Calculations on Co on Mo's site in Mo2N (space group I41/amd) (rich limits set by the pure elements or spontaneous vacancies, ignoring other compounds) with PBEsol on r²SCAN geometries (remark: not checked against measurements; the host's order may not be its lowest; the perfect host can distort, which makes this less sure; may not be converged with the cell's size) yield a solution energy of Co under Mo-rich conditions, relative to bulk Co of 0.37 eV and a solution energy of Co under N-rich conditions, relative to bulk Co of 0.07 eV.

With RPBE on rescaled r²SCAN geometries, we obtain for hydrogen trapped by the aluminum vacancy in rhodium aluminide (space group No. 221) (H next to 2 Rh and 1 Al, including the vacancy's formation, H taken from H2 gas, removed Al referred to the pure element) (remark: not checked against measurements) an E_sol (no ZPE) of 2.37 eV and a solution energy including r2SCAN zero-point energy of 2.40 eV.

With r²SCAN+rVV10, we obtain for one H2O molecule in Ta₃N₅ (amorphous) (at one cell's lowest site, centred 2.05 Å from the nearest atom of the undisturbed glass, closest contact H to N 1.62 Å) (remark: not checked against measurements; a learned potential made the glass; bonds of the glass change; for the intact gas, which may also react with the glass) an E_sol (vs. free gas, < 0 if bound) of -0.66 eV and a zero-point vibrational energy (ZPVE) correction to the solution energy of 0.08 eV.

Calculations on interstitial Au in a-Si:H with 10 at.% H (charge -1, Fermi level at mid-gap, mean over cells' lowest sites) with DD-PBE0 on r²SCAN geometries (remark: not checked against measurements; a learned potential made the glass) yield an E_sol (ref. free Au atom) of -3.41 eV.

With optB86b-vdW on r²SCAN geometries, we obtain for an interstitial Ni atom in tantalum hemicarbide (space group No. 164) (remark: not checked against measurements) a dissolution energy of Ni, referenced to bulk Ni of 3.43 eV.

Calculations on one Kr atom in amorphous SiO₂ (densified) (at one cell's lowest site, centred 2.73 Å from the nearest atom of the undisturbed glass, closest contact Kr to O 2.93 Å) with rev-vdW-DF2 on r²SCAN+rVV10 geometries (remark: not checked against measurements; the glass is a bond-switching model) yield an E_sol (vs. free gas, < 0 if bound) of 0.40 eV.

Calculations on interstitial Mo in TaN (space group P-6m2) with r2SCAN (remark: not checked against measurements; a lower, disordered structure isn't counted) yield a dissolution energy of Mo, referenced to bulk Mo of 13.78 eV.

With r2SCAN, we obtain for an extra Ta atom in amorphous TaN (relaxed from the largest voids, mean over sites) (remark: not checked against measurements; a learned potential made the glass) a dissolution energy relative to bulk Ta of 0.36 eV.

Calculations on one Kr atom in borophosphosilicate glass with three B and two P to 14 Si (modelled as Si28B6P4O75) (at one cell's lowest site, centred 3.02 Å from the nearest atom of the undisturbed glass, closest contact Kr to O 3.15 Å) with r²SCAN on r²SCAN+rVV10 geometries (remark: not checked against measurements; the glass is a bond-switching model) yield an E_sol (vs. free gas, < 0 if bound) of 0.05 eV.

Calculations on Li_i in a-SiBCN:H (8% H) (charge +1, Fermi level at mid-gap, mean over cells' lowest sites) with PBEsol on r²SCAN geometries (remark: not checked against measurements; the glass is a bond-switching model; the guest binds to a flaw of the glass in some cells; the glass settled further in some cells) yield a dissolution energy relative to bulk Li of -1.53 eV and an E_sol (ref. free Li atom) of -3.21 eV.

Calculations on interstitially incorporated Al in amorphous Ir₄₅Ta₅₅ (relaxed from the largest voids, mean over sites) with RPBE on r²SCAN geometries (remark: not checked against measurements; a learned potential made the glass) yield a dissolution energy relative to bulk Al of -0.49 eV and a dissolution energy at the saddle point of the lowest-barrier hop, relative to bulk Al of 0.89 eV.

With r2SCAN, we obtain for substitutional Ti in rhenium (space group No. 194) (remark: not checked against measurements) a dissolution energy of Ti, referenced to bulk Ti of 0.25 eV.